First-principles data

gallium antimonide [P42/mnm, no. 136] by HSE06 (remark: doubtful: it includes the strain energy of another functional's geometry) → ΔH_f -0.17 eV atom⁻¹; vs measured: GaSb (F-43m): formation enthalpy = -43.9 kJ/mol, or -0.227 eV/atom (298 K)
NbWSi2C4 [P3m1, no. 156] by HSE06 (remark: without LO-TO splitting) → highest Γ-point phonon frequency 839 cm-1
CaScNi2Ga2 [P-3m1, no. 164] by N12 → calculated band gap 0.00 eV
Mg2Zn5O7 [R3m, no. 160] by r2SCAN → unit-cell edge length a 3.224 angstrom, lattice parameter c 55.07 angstrom, D_calc 4.899 g/cm3, average nearest-neighbor distance ⟨d_NN⟩ 1.969 angstrom
strontium nitride chloride [R-3m, no. 166] by HSE06 (remark: doubtful: it includes the strain energy of another functional's geometry) → ΔH_f -1.49 eV atom⁻¹
SbS [P-3m1, no. 164] by HSE06+D3(BJ) (remark: without LO-TO splitting) → highest Γ-point phonon frequency 290 cm-1
Hg3SSe2 [Cc, no. 9] by M06-SX → atomic volume 28.3 Å3/atom
YInO3 [Pnma] by PBEsol → ΔH_f -2.60 eV atom⁻¹
HfTi2Au2NiAl3 [Amm2, no. 38] by r2SCAN (remark: doubtful) → electron-phonon coupling strength λ 0.424, 300 K electron mean free path 2.641 nm
Ag3Al5 [Cmm2] by revTPSS (remark: doubtful: it includes the strain energy of another functional's geometry) → ΔH_f -0.03 eV atom⁻¹
Cs2NaTaTeSe3 [Cm] by r2SCAN → D_calc 4.596 g/cm3, average nearest-neighbor distance ⟨d_NN⟩ 2.802 angstrom, unit-cell edge length a 7.596 angstrom, b-axis lattice constant 12.97 angstrom, lattice parameter c 6.981 angstrom, ∠(a, c) of the conventional cell 118.8 degrees
chalcopyrite magnesium germanium phosphide, +2.25% shear strain between [100] and [001] by r2SCAN → strain energy 1.766 meV/atom, shear stress 1.141 GPa
TiCoAl2 [P4/mmm, no. 123] by LDA → net magnetization 0.00 μB per atom
Pb4SnTe5 [R-3m, no. 166], -2% biaxial strain in the (0001) plane by r2SCAN (remark: without LO-TO splitting) → highest Γ-point phonon frequency 132 cm-1
ScRhZn3Cd [R3m] by PET-OMAD-S (machine-learned potential) → ΔH_f -0.35 eV atom⁻¹
Hf2ZrTiS8 [Pm] by PET-OMAD-S+D3(BJ) (machine-learned potential) (remark: doubtful: the cell and its end members may not have kept one structure) → formation energy referenced to the P2/m phases of HfZrS4 and HfTiS4 7.191 meV/atom